orthorhombic B3AsP2 (Cmc2_1, #36), (1 1 0) slab | r2SCAN meta-GGA | surface energy 1.52 J/m2
β-mercury tetraborate | r2SCAN meta-GGA | shear modulus 89 GPa | Young's modulus 221 GPa
triclinic La4Si4O13 (P-1, #2), (1 0 -2) slab | r2SCAN meta-GGA | surface energy 0.90 J/m2
orthorhombic ScBS3 (Pnma, #62) | r2SCAN meta-GGA | net magnetic moment 0.00 μB/atom
tetragonal Sc5Hf2Ta3Os10 (I4/mmm, #139) | DFT (PBEsol) | volume 16.0 Å³/atom
cubic IrGe2 (Fm-3m, #225), (1 1 1) slab | r2SCAN meta-GGA | adsorption energy of H by r2SCAN -0.32 eV
hexagonal ordered In0.5Al0.5Te (P6_3mc, #186) | HSE06 hybrid DFT | theoretical least direct gap 1.55 eV | theoretical band gap with spin-orbit coupling 1.16 eV
triclinic IrNb3Mo2Te8 (P1, #1), (0 1 0) slab | RPBE | adsorption energy of H by RPBE 0.13 eV | adsorption energy of S by RPBE 0.00 eV | adsorption energy of H less that of S by RPBE 0.14 eV
triclinic Hf7OsO16 (P1, #1) | r2SCAN meta-GGA | energy above competing phases 93 meV/atom
monoclinic Sc6V24C25 (C2/m, #12) | r2SCAN meta-GGA | formation energy -0.64 eV/atom
orthorhombic Sr2FeScO5 (Ima2, #46), (0 1 0) slab, on: anion | r2SCAN+U | adsorption energy of H on an anion -1.78 eV
monoclinic LiNb5O8 (P2_1/c, #14) | r2SCAN meta-GGA | net magnetic moment 0.00 μB/atom
monoclinic GaVF5 (C2/c, #15), (0 0 1) slab | r2SCAN+U (remark: may be polar) | surface energy 0.87 J/m2
Cs4Ge4Ta2O15 (R-3m) | r2SCAN meta-GGA | shear modulus 29 GPa | Young's modulus 77 GPa
orthorhombic HfTa3PbB4 (Immm, #71) | r2SCAN meta-GGA | volume 13.6 Å³/atom
orthorhombic CaLaLuO4 (Pnma, #62) | PBE0 | formation energy -3.38 eV/atom